GGA-PBE gives the ordered Ga0.5Al0.5P0.5Sb0.5 (11-20) surface (P3m1) (d_slab = 6.2 Å) an avg. NN distance rNN of 2.438 Å, a vertical distance between the film's topmost and bottommost nuclei of 4.936 Å and a shortest nearest-neighbor distance of 2.331 Å.
GGA-PBE predicts that the Hg2P3Cl (001) surface (C2/c) (d_slab = 7.5 Å) (remark: doubtful: it includes the strain energy of another functional's geometry) has a surface energy per unit area of 0.7 J/m2.